Calculated properties

Within rev-vdW-DF2, SiH2N(CH3)2(ads) → SiHN(CH3)2(ads) + H(ads) on the Mo(111) surface (remark: this method missed its lab check) is found to have an activation energy (Ea) relative to the adsorbed reactant state of 0.25 eV.
Within optB88-vdW//rev-vdW-DF2, CO2_ad → CO_ad + O_ad on RhSi(011) (MnP-type, Si-terminated, axes b < a < c) (remark: the same calculation in rev-vdW-DF2 missed its lab check) is found to have an activation energy (Ea) relative to the adsorbed reactant state of 0.56 eV and a transition-state level on the energy profile, with the gas-phase reactant as zero of -0.21 eV.
the dissociation of N(CH3)2* into CH3NCH2* and H* on Si-terminated hexagonal MoSi2(10-11) was studied in RPBE//rev-vdW-DF2, where its activation energy (Ea) relative to the adsorbed reactant state equals 1.12 eV.
the splitting of SiH2CH3* into CH3* and SiH2* on the NiSi2(111) surface with silicon as the outermost layer was studied in rev-vdW-DF2 (remark: this method missed its lab check), where its activation energy (Ea) relative to the adsorbed reactant state equals 1.31 eV.
Within r²SCAN+rVV10//rev-vdW-DF2, the splitting of surface-bound OH into adsorbed hydrogen and oxygen atoms on Ru(10-11) (remark: the same calculation in rev-vdW-DF2 missed its lab check) is found to have an activation energy (Ea) relative to the adsorbed reactant state of 0.83 eV.
Within r²SCAN+rVV10//rev-vdW-DF2, H loss from cyclo[CH2CH2CHCHCH2CHCHCH]* to the surface, giving cyclo[CH2CHCHCHCH2CHCHCH]* + H*, on Rh(111) (remark: the same calculation in rev-vdW-DF2 missed its lab check; the slab's lower magnetic state isn't used) is found to have an activation energy (Ea) relative to the adsorbed reactant state of 0.38 eV.
Within RPBE//rev-vdW-DF2, the surface step SiCl3N(CH3)2(ads) → N(CH3)2(ads) + SiCl3(ads) on CsCl-structured RuSi(110) with mixed Ru/Si termination (remark: only an estimate, as no saddle converged; the reactant is unbound in this method, so this means little) is found to have an activation energy (Ea) relative to the adsorbed reactant state of 1.66 eV.
Within RPBE//rev-vdW-DF2, CH3NCH* → CH3NC* + H* on the Sc/Si-terminated ScSi(010) surface (lattice constants c < a < b) is found to have an activation energy (Ea) relative to the adsorbed reactant state of 0.82 eV.
Within optB88-vdW//rev-vdW-DF2, the reaction CHNH* → CH* + NH* on Ir(111) (remark: the same calculation in rev-vdW-DF2 missed its lab check) is found to have an activation energy (Ea) relative to the adsorbed reactant state of 1.47 eV.
Within RPBE//rev-vdW-DF2, the reaction MoO(HCl)NCl3* → MoONCl3* + HCl* on Mo/N-terminated β-Mo2N(001) (remark: only an estimate, as no saddle converged; the top lies below the separated reactants or products) is found to have an activation energy (Ea) relative to the adsorbed reactant state of -0.03 eV.
Within optB88-vdW//rev-vdW-DF2, the NiSi(010) surface step SiClF2(ad) → SiClF(ad) + F(ad) (Ni/Si-terminated, cell edges b < a < c) (remark: the same calculation in rev-vdW-DF2 missed its lab check) is found to have an activation energy (Ea) relative to the adsorbed reactant state of 0.43 eV.
Within rev-vdW-DF2, SiI(CH3)3(ads) → Si(CH3)3(ads) + I(ads) on the Cu(111) surface (remark: this method missed its lab check) is found to have an activation energy (Ea) relative to the adsorbed reactant state of 0.70 eV and a transition-state level on the energy profile, with the gas-phase reactant as zero of 0.03 eV.
Within optB88-vdW//rev-vdW-DF2, the elementary step CH3CHCHC* → CH2CHCHC* + H* on the Si-terminated (210) surface of TiSi (cell with b < c < a) (remark: the same calculation in rev-vdW-DF2 missed its lab check) is found to have an activation energy (Ea) relative to the adsorbed reactant state of 1.01 eV.
the reaction CH3CCCCH2* → CH2CCCCH2* + H* on Co/Si-terminated CoSi2(110) was studied in r²SCAN+rVV10//rev-vdW-DF2 (remark: the same calculation in rev-vdW-DF2 missed its lab check), where its activation energy (Ea) relative to the adsorbed reactant state equals 0.74 eV.
Within optB88-vdW//rev-vdW-DF2, the reaction Al(CH2CHCH2)(N(CH3)2)* → Al(N(CH3)2)* + CH2CHCH2* on Al/Ir-terminated IrAl(110) (remark: the same calculation in rev-vdW-DF2 missed its lab check) is found to have an activation energy (Ea) relative to the adsorbed reactant state of 0.55 eV.
Within r²SCAN+rVV10//rev-vdW-DF2, F atom transfer from adsorbed SiHF3 to the Si-terminated (112) surface of tetragonal WSi2, leaving SiHF2* (remark: the same calculation in rev-vdW-DF2 missed its lab check) is found to have an activation energy (Ea) relative to the adsorbed reactant state of 0.79 eV and a transition-state level on the energy profile, with the gas-phase reactant as zero of 0.53 eV.